Simulation summary

Compound; Space group; System; experiment; Theory; Remark; Result
Er3Ru2GaGe2; Cmcm, #63; (010) slab; -; RPBE; on (010), nearest to Ga; "RPBE energy barrier for dissociative chemisorption of N2(g) 0.11 eV; RPBE energy barrier for N2 dissociation from the molecularly adsorbed state 0.93 eV; DFT-RPBE transition state energy for dissociative chemisorption of N2 0.11 eV"
Ba4PbZn2Ge3O14; P21, #4; -; -; r²SCAN; -; net magnetization 0.00 Bohr magnetons per atom
LaFe2Si2; I4/mmm; -; -; r²SCAN; -; "magnetisation μ0M 0.00 T; absolute spin polarisation at the Fermi level 0.00 %"
SrAs2O4; P21/c, #14; (101) slab; -; r²SCAN; -; specific surface energy 0.13 J/m²
Be5TiN4; P63/mmc, #194; -; -; HSE; -; calculated band gap 1.17 eV
Ba2C3; Pnnm, #58; -; -; r²SCAN+rVV10; -; mean atomic volume 20.3 Å³/atom
RbTl3Cr2V2Cl10F2; P1, #1; (110) slab; -; r²SCAN; -; specific surface energy 0.11 J/m²
MgCd2Te3; Cmc21, #36; -; -; HSE; -; calculated Eg^dir 2.20 eV
Ba2Fe2O5; Imma, #74; -; -; a learned potential, harmonic, on a structure that the potential relaxed and DFT didn't; -; "minimum optical mode frequency at Γ from a machine-learning force field (MLFF, imaginary modes negative) 78 cm-1; MLIP highest zone-center phonon frequency without the non-analytical correction 839 cm-1; minimum phonon frequency over cell-doubling q-points with a machine-learned interatomic potential (negative values denote imaginary frequencies) 49 cm-1; most negative phonon frequency (MLIP, 0 if no imaginary modes) 0 cm-1; highest phonon frequency from a machine-learned interatomic potential 844 cm-1; first moment of the normalised phonon DOS from a machine-learned potential 285 cm-1"
VOsIrZn; F-43m; temperature: 1600; -; PET-MAD, by classical dynamics; -; average coefficient of linear thermal expansion between 300 K and 1600 K from MD simulations using a universal machine-learning potential 9.0 10⁻⁶/K
BeWO4N2; P63mc, #186; -; -; DD-r²SCANH with spin-orbit coupling; -; calculated band gap 8.51 eV
ZnAl2GeAs4; I-42m, #121; -; -; r²SCAN; -; electronic contribution to the dielectric constant from r2SCAN 10.36
CdB2O4; Pccn, #56; -; -; HSE; -; formation energy from the elements -2.16 eV atom⁻¹
KBaZnAlTe4; I222, #23; -; -; r²SCAN+rVV10; -; formation energy from the elements -1.10 eV atom⁻¹
Sr2ZnGe3(PO4)6; P1; -; -; r²SCAN; -; mean atomic volume 12.3 Å³/atom
Ni2AlSi; P4/mmm, #123; -; -; r²SCAN; -; net magnetization 0.00 Bohr magnetons per atom
Li3Pr4CuMo8O32; C2, #5; -; -; r²SCANh; 4f levels left out; calculated band gap 1.90 eV
BiScSiO5; P21/c, #14; -; -; r²SCAN; -; formation energy from the elements -2.79 eV atom⁻¹
K8H3O; R-3m; -; -; r²SCAN+rVV10; -; mean atomic volume 35.1 Å³/atom
As2Se3; C2/m, #12; -; As2Se3 (phase not stated): formation enthalpy -102.6 kJ/mol; r²SCAN+D4; -; formation energy from the elements -0.12 eV atom⁻¹
LiSc4Fe3Ir8; Pm-3m, #221; -; -; r²SCAN; -; "maximum atomic magnetic moment μ_max 3.53 μ_B; magnetisation μ0M 0.66 T; absolute spin polarisation at the Fermi level 48 %; energy change from FM to the most stable non-FM ordering 87 meV per magnetic atom"
AsPSe3; P21/c, #14; -; -; r²SCAN+D4; -; density 4.20 g/cm3
Ta3Nb2O11F2; Amm2, #38; -; -; r²SCAN+D4; -; "E_exf 20.6 meV/Å^2; exfoliation energy without dispersion correction 10.6 meV/Å^2"
LiZnBeAlS4; Pc, #7; -; -; r²SCAN; -; mean atomic volume 18.2 Å³/atom